Computed values

When a neutral Sn-on-Ga antisite (4-fold site) in Ba5Ga5Sn in P-6m2 (33-atom cell, from the pure elements) is calculated with HSE06 (remark: doubtful: it includes the strain energy of another functional's geometry), the formation energy is -0.13 eV.
When the Bᵢ⁰ defect in Ga₁₂Mg in Im3̄ (supercell of 52 atoms, under magnesium-rich conditions) is calculated with HSE06 (remark: doubtful: it includes the strain energy of another functional's geometry), the formation energy is 2.04 eV.
We ran r2SCAN on the V_Cu⁰ defect in AlCuSc₂ in P4/mmm (32 atoms per supercell, pure elements as reference) and found that its formation energy is 1.18 eV.
We ran MACE-MPA-0 (machine-learned potential) on the V_Al⁰ defect (next to 6 Al, 4 Ti and 2 Zr) in Al₅Ti₂Zr in C2/m (32 atoms per supercell, pure elements as reference) and found that its formation energy is 2.28 eV.
When the Se_S⁰ defect in ordered MoS₀.₅Se₁.₅ in P3m1 (24 atoms per supercell, pure elements as reference) is calculated with rev-vdW-DF2, the formation energy is 0.48 eV.
We ran PBEsol on the V_Se⁰ defect (site 3 of 5) in ordered W₀.₂₅Mo₀.₇₅Se₁.₂₅Te₀.₇₅ in Pm (24 atoms per supercell, pure elements as reference) (remark: doubtful: it includes the strain energy of another functional's geometry) and found that its formation energy is 3.30 eV.
We ran BEEF-vdW on a neutral Co vacancy (next to 11 Co and 1 Ta) in TaCo8 in I4/mmm (27-atom cell, Ta-rich) (remark: doubtful: it includes the strain energy of another functional's geometry) and found that its formation energy is 1.81 eV.
We ran PET-OMAD-S (machine-learned potential) on the V_Sc⁰ defect in GeMg₂Sc in P4/mmm (32 atoms per supercell, pure elements as reference) and found that its formation energy is 1.61 eV.
We ran HSE06 on a neutral Rh vacancy in RhPdO2 in R-3m (28-atom cell, from the pure elements) (remark: doubtful: it includes the strain energy of another functional's geometry) and found that its formation energy is 4.46 eV.
We ran r2SCAN+SOC on the N_C⁰ defect (next to 4 Nb and 1 Ti) in CNNbTi in P6̄m2 (36 atoms per supercell, pure elements as reference) and found that its formation energy is -1.33 eV.
We ran r2SCAN on the Teᵢ⁰ defect in Cd₃Hg₂Te₆Zn in Pm (24 atoms per supercell, pure elements as reference) (remark: doubtful: the cell, or its vacuum, may be too small for this result) and found that its formation energy is 1.50 eV.
When the La_In⁰ defect (8-fold site) in In₃La₃Zn₈ in C2/m (28 atoms per supercell, pure elements as reference) is calculated with r2SCAN+D3(BJ) (remark: doubtful: it includes the strain energy of another functional's geometry), the formation energy is 0.77 eV.
We ran r2SCAN+D3(BJ)-ATM on the V_Al⁰ defect (next to 2 As and 2 P) in ordered AlP₀.₂₅As₀.₅Sb₀.₂₅ in Amm2 (32 atoms per supercell, pure elements as reference) (remark: doubtful: it includes the strain energy of another functional's geometry) and found that its formation energy is 4.58 eV.
We ran r2SCAN on the V_Ge⁰ defect (site 2 of 7) in CGe₇Si₄Sn₄ in Pm (32 atoms per supercell, pure elements as reference) and found that its formation energy is 2.55 eV.
We ran PET-MAD-S 1.6+D3(BJ) (machine-learned potential) on the Se_Te⁰ defect (site 4 of 4) in ordered In₀.₃₇₅Ga₀.₆₂₅Te₀.₅Se₀.₅ in Pm (32 atoms per supercell, pure elements as reference) and found that its formation energy is -0.42 eV.
When the V_Zr⁰ defect (14-fold site) in IrTe₂Zr₆ in P31m (27 atoms per supercell, pure elements as reference) is calculated with PBEsol, the formation energy is 2.65 eV.